## clean Ge(001)-2×1, neutral Te atom on Ge's site, 1.28 nm² cell
HSE06-D3(BJ)//r2SCAN+rVV10 results
remark: r2SCAN+rVV10 missed its lab check; its electronic state is in doubt; may include the trapping of the dopant's carrier
segregation energy from the ninth to the third atomic layer (between the dimer rows), negative if favourable: -0.87 eV
segregation energy to the 4th atomic layer from the 9th, between the dimer rows (negative = energetically favored): -0.58 eV
segregation energy to the 6th atomic layer from the 9th (negative = energetically favored): -0.26 eV